Simulation summary

[PET-OMat-S (machine-learned potential)] TiMoN2 (Pmm2), -1% biaxial strain in the (100) plane: volume per atom = 10 Å3/atom